NH2- and H-covered (10-10) face of GaN (one NH2 on each topmost gallium, one H on each topmost nitrogen), etch step *NH + HCl(g) → Cl (on 1 Ga) + *NH-H (HCl splitting its H-Cl bond), computational cell spanning 0.99 nm² in the surface plane by transition-state theory on rev-vdW-DF2//r2SCAN+rVV10 (remark: not checked against measurements; a barrierless path may exist; a higher saddle may lie on the way; the saddle covers only a later part of the step) → log10 reaction rate (s⁻¹ per free site, from gas, 1 Torr, 25 °C) -18.9, log10 reaction rate (s⁻¹ per free site, from gas, 1 Torr, 250 °C) -9.9, log10 reaction rate (s⁻¹ per free site, from gas, 1 Torr, 600 °C) -5.0
H-Si(110) surface with each top Si atom singly terminated, etch step (*Si)(*SiH)2SiH + HBr(g) → (*Si)(*SiH)SiHBr + *SiH2 (HBr breaking the Si-Si chain bond), computational cell spanning 1.25 nm² in the surface plane by transition-state theory on HSE06-D3(BJ)//r2SCAN+rVV10 (remark: r2SCAN+rVV10 missed its lab check on barriers) → log10 reaction rate (s⁻¹ per free site, from gas, 1 Torr, 25 °C) -22.3, log10 reaction rate (s⁻¹ per free site, from gas, 1 Torr, 250 °C) -11.3, log10 reaction rate (s⁻¹ per free site, from gas, 1 Torr, 600 °C) -5.4, log10 of the rate constant in s⁻¹ for reaction from the adsorbed state at 25 °C -15.9, log10 of the rate constant in s⁻¹ for reaction from the adsorbed state at 250 °C -3.9
β-Si3N4(0001) with 6.0 × 10^14 cm⁻² NH2 and 6.0 × 10^14 cm⁻² NH, etch step (*N)Si(OH)3 + HF(g) → *NH + SiF(OH)3(g) (HF breaking the last Si-N back bond; once the site has reacted with 2 H2O), simulation cell with a 1.50 nm² cross-section parallel to the surface by transition-state theory on HSE06-D3(BJ)//r2SCAN+rVV10 (remark: r2SCAN+rVV10 missed its lab check on barriers; a higher saddle may lie on the way; a lower path may exist) → log10 of the rate per empty site in s⁻¹ for gas-phase reactant at 1 Torr crossing the barrier at 250 °C -3.7, log10 of the rate per empty site in s⁻¹ for gas-phase reactant at 1 Torr crossing the barrier at 600 °C -1.2, log10 of the rate constant (s⁻¹) from the adsorbed state at 25 °C -12.1, log10 of the rate constant (s⁻¹) from the adsorbed state at 250 °C -1.3, log10 of the rate constant (s⁻¹) from the adsorbed state at 600 °C 4.4
silylated a-SiO2 (OSiMe3: 2.1 nm⁻², OH: 2.1 nm⁻²), etch step (*O)3Si(OSi(CH3)3) + HF(g) → (*O)3SiF + Si(CH3)3(OH)(g) (HF replacing OSi(CH3)3), at the Si atom initially coordinated to four O atoms at 1.59, 1.61, 1.65 and 1.65 Å, breaking the 1.59 Å bond, 1.45 nm² supercell by transition-state theory on RPBE//r2SCAN+rVV10 (remark: r2SCAN+rVV10 missed its lab check on barriers; one patch of a glass that a learned potential made; one site of one small amorphous model) → log10 reaction rate (s⁻¹ per free site, from gas, 1 Torr, 25 °C) -14.8, log10 reaction rate (s⁻¹ per free site, from gas, 1 Torr, 250 °C) -7.3, log10 reaction rate (s⁻¹ per free site, from gas, 1 Torr, 600 °C) -3.3
hydrogen-covered Si(001) with a (2×1) reconstruction, reaction GeH3SiH3(g) + H* → GeH3* + SiH4(g) (exchange with a surface group; the molecule's Ge atom gives one of its own H atoms to the leaving group, and takes the surface's) at a surface Ge atom next to Ge, calculated in a cell of 2.36 square nanometers by transition-state theory on HSE06-D3(BJ)//r2SCAN+rVV10 with a CCSD(T) cluster correction (remark: not checked against measurements) → log10 reaction rate (s⁻¹ per free site, from the gas, 1 Torr, 400 °C) -7.1, log10 reaction rate (s⁻¹ per free site, from the gas, 1 Torr, 600 °C) -4.8, log10 reaction rate (s⁻¹ per free site, from the gas, 1 Torr, 800 °C) -3.3, log10 reaction rate (s⁻¹ per free site, from the gas, 1 Torr, 1000 °C) -2.2, log10 of the rate constant (s⁻¹) for reaction from the adsorbed state at 400 °C 0.7, log10 of the rate constant (s⁻¹) for reaction from the adsorbed state at 600 °C 3.7
4H-SiC(0001), with one H on each top Si atom, reaction Si-H* + HfCl4 → Si-HfCl3* + HCl (ligand exchange on a hydrogen-ended surface), cell cross-section 0.98 nm² parallel to the surface by transition-state theory on HSE06-D3(BJ)//r2SCAN+rVV10 (remark: not checked against measurements; on the hexagonally stacked one of this polytype's two terraces) → base-10 logarithm of the per-site rate (s⁻¹, per free site) of barrier crossing from the gas at 1 Torr and 100 °C -27.3, base-10 logarithm of the per-site rate (s⁻¹, per free site) of barrier crossing from the gas at 1 Torr and 200 °C -21.3, base-10 logarithm of the per-site rate (s⁻¹, per free site) of barrier crossing from the gas at 1 Torr and 300 °C -17.3, base-10 logarithm of the per-site rate (s⁻¹, per free site) of barrier crossing from the gas at 1 Torr and 400 °C -14.5, log10 of the rate constant in s⁻¹ from the adsorbed state at 100 °C -22.2, log10 of the rate constant in s⁻¹ from the adsorbed state at 200 °C -14.9
amorphous Al2O3 with 7.2×10¹⁴ F atoms/cm², ligand transfer F* + SiCl3(CH3) → Cl* + SiFCl2(CH3), which hands Cl to a top Al atom (originally bonded to 2 O and 2 F), simulation cell with a 1.11 nm² cross-section parallel to the surface by transition-state theory on r2SCAN+rVV10 (remark: this method missed its lab check on barriers; one patch of a glass that a learned potential made; the barrier may be largely the molecule's release from another site; the surface is metastable, as it has a lower form) → log10 of the rate per empty site in s⁻¹ for gas-phase reactant at 1 Torr crossing the barrier at 150 °C -0.5, log10 of the rate per empty site in s⁻¹ for gas-phase reactant at 1 Torr crossing the barrier at 250 °C -0.3, log10 of the rate per empty site in s⁻¹ for gas-phase reactant at 1 Torr crossing the barrier at 350 °C -0.2, log10 of the rate constant (s⁻¹) from the adsorbed state at 150 °C 3.6, log10 of the rate constant (s⁻¹) from the adsorbed state at 250 °C 5.1, log10 of the rate constant (s⁻¹) from the adsorbed state at 350 °C 6.2
H-terminated Ge(110), reaction SnCl2(g) + H* → SnHCl2* (insertion in a surface bond) at a surface Ge atom, cell cross-section 1.36 nm² parallel to the surface by transition-state theory on r2SCAN+rVV10 (remark: not checked against measurements) → base-10 logarithm of the per-site rate (s⁻¹, per free site) of barrier crossing from the gas at 1 Torr and 300 °C -6.2, base-10 logarithm of the per-site rate (s⁻¹, per free site) of barrier crossing from the gas at 1 Torr and 400 °C -5.0, base-10 logarithm of the per-site rate (s⁻¹, per free site) of barrier crossing from the gas at 1 Torr and 500 °C -4.2, log10 of the rate constant in s⁻¹ from the adsorbed state at 300 °C 0.1, log10 of the rate constant in s⁻¹ from the adsorbed state at 400 °C 2.0, log10 of the rate constant in s⁻¹ from the adsorbed state at 500 °C 3.4
(0001) surface of LaF3, ligand transfer F* + Al(CH3)3 → CH3* + AlF(CH3)2, which hands CH3 to a top La atom (originally bonded to 9 F), simulation cell with a 1.33 nm² cross-section parallel to the surface by transition-state theory on RPBE//r2SCAN+rVV10 (remark: r2SCAN+rVV10 missed its lab check on barriers; a higher saddle may lie on the way; a lower path may exist; the products lie above the transition state) → log10 of the rate per empty site in s⁻¹ for gas-phase reactant at 1 Torr crossing the barrier at 250 °C -14.2, log10 of the rate per empty site in s⁻¹ for gas-phase reactant at 1 Torr crossing the barrier at 350 °C -12.1, log10 of the rate constant (s⁻¹) from the adsorbed state at 150 °C -5.7
bare AlN(000-1)-2×2 surface with Al adatoms, reaction H2(g) → H* + H* (dissociative adsorption; H goes to the Al adatom and H to the N rest atom) at an adatom and the nearest rest atom (bare Al and bare N), cell cross-section 1.00 nm² parallel to the surface by transition-state theory on rev-vdW-DF2//r2SCAN+rVV10 (remark: r2SCAN+rVV10 missed its lab check on barriers) → base-10 logarithm of the per-site rate (s⁻¹, per free site) of barrier crossing from the gas at 1 Torr and 1100 °C 3.0, base-10 logarithm of the per-site rate (s⁻¹, per free site) of barrier crossing from the gas at 1 Torr and 1350 °C 3.1, base-10 logarithm of the per-site rate (s⁻¹, per free site) of barrier crossing from the gas at 1 Torr and 1600 °C 3.3